Computed values

Formula, Symmetry, Method, Mean interband ε2 from 800 to 2500 nm
LaSnSe, "P4/nmm, tetragonal", r2SCAN+rVV10, 6.8
CoNiP, P4/nmm, r2SCAN, 33
ScIrPtIn, "I-4m2, tetragonal", r2SCAN, 18
Sr2Ga5Al3, "P-4m2, tetragonal", r2SCAN, 22
Ba2CaIr, "Immm, orthorhombic", r2SCAN+rVV10, 19
Hf3CoTe, "P2_1/m, monoclinic", r2SCAN, 36
YPd4AuAl2, "I4/mmm, tetragonal", r2SCAN, 31
AgSn4Se5, "I4/m, tetragonal", r2SCAN+rVV10, 8.5
Y6BiAs3P2, "C2/m, monoclinic", r2SCAN+rVV10, 7.5
Ni2FeGa, "P4/mmm, tetragonal", r2SCAN, 36
MgRh3Ge7, R-3c, r2SCAN, 32
SrCaLa2Co, "P4/mmm, tetragonal", r2SCAN, 33